Computed values

Mo replacing Si near the interface of amorphous SiO2 on a single MoS2 layer, layer: amorphous SiO2, distance from interface 2: 6.9 Å, bonded atoms: 4 O
functional: r2SCAN+rVV10
remark: one site in one model; shallow levels aren't counted
stable charge with the Fermi level at the VBM of monolayer MoS2: 1 e
stable charge with the Fermi level at the CBM of monolayer MoS2: 0.00 e